Zr3Ti3Ir2 (R32) / HSE06 / V/N 17.7 A^3/atom